Calculated properties

With HSE, we obtain for monoclinic Ce$_{3}$NdY$_{2}$N$_{6}$ [C2/m] (remark: 4f moments left out) a maximum absolute local magnetic moment on Ce (atomic-sphere integration) of 0.82 μB.
Calculations on orthorhombic Mn$_{5}$Si$_{3}$ [Cmmm] with r²SCAN yield an average net Bader charge per Mn atom of 0.24 e and an average net Bader charge per Si atom of -0.40 e.
With r²SCAN, we obtain for Ba2CrPaS6 [P21/c] a net magnetic moment μ of 0.00 μB/atom.
Calculations on C6H6CoN8O4 [C2/c] with r2SCAN+rVV10 yield an effective density of states in the valence band at 300 K of 1.4e+21 per cm³, an energy offset ΔE to the next same-spin valence band of 0.00 eV and an energy offset to the valence-band maximum of the other spin channel of 0.65 eV.
With r²SCAN, we obtain for monoclinic Mg$_{5}$Pt$_{2}$Ga$_{5}$ [C2/m] a d$_{NN}$(Ga–Ga) of 2.50 Å, a minimum Pt–Ga interatomic distance of 2.51 Å and a minimum Mg–Pt interatomic distance of 2.73 Å.
Calculations on cubic CoAsS [P2$_{1}$3] with r²SCAN yield an electron effective mass m$_{n}$* (density of states) of 7.0 mₑ, a 300 K effective density of conduction-band states N$_{C}$ of 4.6e+20 per cm³, an energy difference between the first and second conduction bands of 0.00 eV, a valence-band hole effective mass of 0.57 mₑ, a hole density-of-states effective mass of 2.9 mₑ and an effective density of states in the valence band at 300 K of 1.3e+20 per cm³.
Calculations on CrB-type YCo with r²SCAN (remark: metallic, and in good metals electrons carry most of the heat) yield a bulk modulus divided by modulus of rigidity of 2.27, a speed of sound (longitudinal) of 4.33 km s⁻¹, a S-wave velocity V$_{S}$ of 2.28 km s⁻¹, a mean sound speed of 2.55 km s⁻¹, a Debye temperature θ$_{D}$ of 276 K and a minimum phonon thermal conductivity of 0.65 W/(m·K).
Calculations on monoclinic Li$_{2}$BiSbTe$_{4}$ [P2/m] with r2SCAN+rVV10 yield a distance to the convex hull of 16 meV atom⁻¹, an atomisation energy per atom of 2.88 eV/atom, a ρ of 6.19 g cm⁻³ and a ΔH$_{f}$ (incl. SOC) of -0.516 eV/atom.
With r²SCAN, we obtain for YAgAl2 [R-3m] a plasma frequency ω$_{p}$ of 3.36 eV, a root-mean-square Fermi velocity of 3.93 ×10⁵ m/s, a ρ$_{0λ}$ product of 18.9 ×10⁻¹⁶ Ω m², a minimum plasma frequency of 2.61 eV, a maximum plasma frequency of 3.68 eV and a product of resistivity and electron mean free path along the most favourable axis of 16.3 ×10⁻¹⁶ Ω m².
With r2SCAN + spin-orbit coupling, we obtain for Y2MnIr3 [P63/mmc] a m$_{L}$(Y) with spins along the c direction of -0.003 μB, a m$_{L}$(Mn) with spins along the c direction of 0.013 μB, a m$_{L}$(Ir) with spins along the c direction of -0.012 μB, an Y orbital magnetic moment (spin quantization axis along [120]) of -0.004 μB, a Mn orbital magnetic moment (spin quantization axis along [120]) of 0.070 μB and an Ir orbital magnetic moment (spin quantization axis along [120]) of -0.004 μB.
With r2SCAN + spin-orbit coupling, we obtain for triclinic Hg$_{3}$GeO$_{4}$ [P1] a valence-band spin splitting Δ$_{v}$ of 35 meV, a spin splitting of the conduction band of 5 meV and a CB spin-splitting coefficient α of 0.18 eV Å.
With HSE, we obtain for MgZnTe2 [P-4m2] a calculated band gap of 2.55 eV.